At the PBE+D3(BJ) level, WReS3Se (P3m1) shows a density of states within about 0.4 eV of the Fermi level of 0.438 states/eV per atom, a spin polarisation near the Fermi level of 9.04 % and a largest spin moment on one atom of 0.278 μB.
At the PBE+D3(BJ) level, trigonal ordered ReS0.5Se1.5 (P-3m1) shows a volume of 18.4 Å³/atom.
According to optB88-vdW, gamma-GaSe (R3m) (+2% (0001) biaxial strain) has an energy relative to the unstrained cell of 6.392 meV/atom and a mean in-plane stress, positive in tension of 1.863 GPa.
At the revTPSS level, tetragonal ordered Hf0.25Zr0.5Ti0.25O2 (I-4) (+3% [001] uniaxial strain, lateral dimensions fixed) shows a mean electron mass of 2.88 m_e.
At the PET-OMat-S (machine-learned potential) level, BaSi2 (P6/mmm) shows an energy of formation of -0.33 eV/atom. In experiments on BaSi2 (Pnma), the formation enthalpy is -36.6 kcal/mol (298 K).
At the HSE06@PBE level, 6H-ZnS ((0001)-plane biaxial strain: -4.5%, cell clamped out of plane) shows a calculated smallest direct gap of 3.485 eV. In the lab, unstrained ZnS (6H, P63mc) shows a band gap of 3.84 eV.
At the HSE06 hybrid DFT level, rhombohedral SnPb6S7 (R-3) shows a calculated band gap of 0.54 eV.
At the EAM (force field) level, L12 NiAu3 (Pm-3m) (+3% uniaxial strain along [110]) shows an energy relative to the unstrained cell of 4.167 meV/atom and a uniaxial stress, positive in tension of 2.649 GPa.
At the rev-vdW-DF2 level, Ag2PbSbI (P3m1) (on the lattice of Ag2PbAsI) shows a mean distance to the nearest neighbour of 2.838 Å and a mean distance from the Sb site to its 7 nearest neighbours of 2.876 Å.
At the DFT-LDA level, a sheet of TiTe2 shows a work function of 5.08 eV.
At the PET-OMat-S (machine-learned potential) level, trigonal Mg3Hg3SeTe5 (P3m1) (remark: without LO-TO splitting) shows a top optical phonon of 253 cm-1.
At the DFT-LDA level, In (Pm-3m) shows a density of states within about 0.2 eV of the Fermi level of 0.515 states/eV per atom, a mean Fermi velocity of 13.72 10⁵ m/s, an elastic constant C11 of 100.8 GPa, an elastic constant C12 of 15.25 GPa and an elastic constant C44 of -5.02 GPa.